clean (110) surface of molybdenum, adsorbed product of the step AlMe2* → AlMe* + Me* (earlier: AlMe3 monomer dissociates at its bond to Me), coverage 0.89 per nm²
functional: r2SCAN on r2SCAN+rVV10 geometries
remark: the product may have lower forms
work function of the adsorbate-covered surface: 4.15 eV

Ru(0001) with a quarter monolayer of atomic oxygen adsorbed at hcp hollows in a (2×2) arrangement, reacted hexafluorobutadiene (split into F (on Ru) and C4F5 (on O and Ru)), coverage 0.99 per nm²
functional: r2SCAN on r2SCAN+rVV10 geometries
remark: other products may be lower
work function of the adsorbate-covered surface: 5.97 eV

clean (111) surface of iridium, adsorbed product of the step Me* → CH2* + H* (earlier: Me is adsorbed alone), coverage 0.98 per nm²
functional: r2SCAN on r2SCAN+rVV10 geometries
remark: the product may have lower forms
work function of the adsorbate-covered surface: 5.28 eV

bare RuAl(110) surface, intact adsorbed WOCl4, coverage 1.00 per nm²
functional: r2SCAN on r2SCAN+rVV10 geometries
remark: at best metastable, as a reacted form is lower
work function of the adsorbate-covered surface: 5.39 eV

bare TiN(100) surface, intact adsorbed Si2Cl6, coverage 0.86 per nm²
functional: r2SCAN on r2SCAN+rVV10 geometries
remark: partly dissociated, with a bond stretched by over 18%
work function of the adsorbate-covered surface: 4.71 eV

clean (111) surface of copper, adsorbed product of the step MoCl3* → MoCl2* + Cl* (earlier: MoCl5 dissociates at its bond to Cl, then the fragment gives Cl to the face), coverage 1.14 per nm²
functional: r2SCAN on r2SCAN+rVV10 geometries
remark: the product may have lower forms
work function of the adsorbate-covered surface: 5.06 eV

clean (111) surface of rhodium, reacted PCl3 (split into P (on Rh) and 3 × Cl (on Rh)), coverage 1.01 per nm²
functional: r2SCAN on r2SCAN+rVV10 geometries
remark: other products may be lower
work function of the adsorbate-covered surface: 5.16 eV